Within r2SCAN, Ti4Ru7Sb6 (Im-3m, cubic) is found to have a ħω_p of 1.63 eV, an rms band velocity at the Fermi level of 1.65 ×10⁵ m/s and a product of resistivity and mean free path of 35.9 ×10⁻¹⁶ Ω m².
Rh4Zn3In (R-3m, rhombohedral) was studied in r2SCAN, where its ħω_p equals 5.90 eV, its rms band velocity at the Fermi level equals 6.96 ×10⁵ m/s, its product of resistivity and mean free path equals 10.5 ×10⁻¹⁶ Ω m², its lowest free-carrier plasma energy equals 5.60 eV, its largest principal plasma frequency equals 6.04 eV and its ρλ product along the best axis equals 10.1 ×10⁻¹⁶ Ω m².
Cu2ZrIn (P63/mmc) was studied in r2SCAN, where its ħω_p equals 3.52 eV, its rms band velocity at the Fermi level equals 4.72 ×10⁵ m/s, its product of resistivity and mean free path equals 19.8 ×10⁻¹⁶ Ω m², its lowest free-carrier plasma energy equals 3.30 eV, its largest principal plasma frequency equals 3.93 eV and its ρλ product along the best axis equals 15.1 ×10⁻¹⁶ Ω m².
AuGe3Te4 (Amm2, orthorhombic) was studied in r2SCAN+rVV10, where its ħω_p equals 4.85 eV, its rms band velocity at the Fermi level equals 8.40 ×10⁵ m/s, its product of resistivity and mean free path equals 18.3 ×10⁻¹⁶ Ω m², its lowest free-carrier plasma energy equals 4.48 eV, its largest principal plasma frequency equals 5.46 eV and its ρλ product along the best axis equals 15.3 ×10⁻¹⁶ Ω m².